crystal	symmetry	case	experiment	method	remark	result
SnGeBi₄Te₈	#12	2D sheet, 1L	-	DFT (LDA)	-	ionisation energy 4.96 eV
AlIn₃N₄	#8	-	-	DFT-r2SCAN	-	avg. distance from Al to its 4 NNs 1.925 Å
platinum(IV) sulfide	-	neutral Pt vacancy in a sheet, with +2% equibiaxial in-plane strain applied to a 36-atom cell	-	DFT-HSE06	-	calculated widest gap in the density of states around E_F 1.447 eV; calculated energy separation between the highest filled and lowest empty states 1.447 eV
Nb₂AsP (010)	#44	film thickness 5.1 Å	-	DFT-PBEsol	doubtful: it includes the strain energy of another functional's geometry	surface energy per unit area 2.76 J/m^2
YLuV2O8	I-4m2	(100) surface, 7.1 Å film	-	DFT-PBE	-	calculated E_gap 2.99 eV
dhcp elemental silver (0001)	-	film thickness 11.7 Å	Ag (Fm-3m): mean surface energy = 1.12 J/m² (solid at melting point)	PBE+D3(BJ)	doubtful: it includes the strain energy of another functional's geometry	surface energy per unit area 1.36 J/m^2
NiCoSi₄ (11-20)	#166	film thickness 5.7 Å	-	DFT-PBE	-	D(E) averaged from about 0.2 eV below to about 0.2 eV above E_F 0.589 states/eV per atom
wurtzite ZnSe	P63mc	Sb substituting for Zn, 1 in 18	-	DFT-PBE	doubtful	net magnetic moment of the simulation cell (spin only) 0.381 Bohr magnetons; highest spin moment of any atom 0.089 Bohr magnetons
GaInP₂ (11-20)	#156	film thickness 6.1 Å	-	PET-OMAD-S (machine-learned potential)	-	surface energy per unit area 0.69 J/m^2
NiPtFe₂ (110)	#47	film thickness 4.2 Å	-	DFT-PBEsol	-	magnetic moment 1.78 μ_B/atom
tetragonal zirconium oxysulfide (100)	-	film thickness 3.6 Å	-	DFT (LDA)	-	CBM depth below vacuum 4.82 eV
HgCdSTe	R3m	(11-20) surface, 8.9 Å film	-	DFT-PBE	-	ionisation energy 5.40 eV
boron phosphide	-	substitutional S on the P site in a sheet, substitution level 1/16	-	PBEsol+D3(BJ)	doubtful: the moment doesn't fit the electron count, so bands are partly filled on this k-mesh	net magnetic moment of the simulation cell (spin only) 0.507 Bohr magnetons; highest spin moment of any atom 0.011 Bohr magnetons
PbCsBrCl₂ perovskite	#123	-	-	DFT-PBE	-	atomic volume 39.7 Å^3/atom
Cd₂PCl	-	(11-20) surface slab, slab thickness of about 9 Å, indexed in the ordered cell, P atoms nearest the surface replaced with Sb	-	HSE06@PBE	-	ionisation energy 5.43 eV
W₂GeSi₃ (010)	#38	film thickness 6.9 Å	-	rSCAN	-	calculated E_gap 0.00 eV
Bi₂Sb₂Te₅Se	-	2D sheet	-	PET-OMAD-S (machine-learned potential)	-	mixing enthalpy ΔH_mix with respect to BiSbTe₃ and BiSbSe₃ in the same 2D structure 6.252 meV per atom
Ru₆NbTa	#123	neutral Ta vacancy, 32-atom cell, chemical potentials of the pure elements	-	MACE-MPA-0 (machine-learned potential)	-	E_f 4.26 eV
ZrHf₃S₈	#164	2D sheet, 1L	-	revPBE	-	harmonic mean of the directional hole effective masses 0.258 mₑ
HfTiGe2O8	I-4m2	-	-	DFT-PBE	-	highest Γ-point phonon frequency of the simulation cell 899.0 cm⁻¹
InGaAsBi	#160	-	-	AM05	-	calculated energy separation between the highest filled and lowest empty states 0.000 eV
PdPtSi₂	#31	-	-	MACE-MPA-0 (machine-learned potential)	-	lowest optical-branch frequency at the BZ center (negative for an imaginary mode) 47.46 cm⁻¹
NbTaK₂O₆	#123	substitutional W on the Nb site, substitution level 1/4	-	DFT-PBEsol	doubtful	net magnetic moment of the simulation cell (spin only) 0.198 Bohr magnetons; highest spin moment of any atom 0.040 Bohr magnetons
SnGeS₄	-	2D sheet	-	DFT-PBEsol	-	calculated E_gap 0.94 eV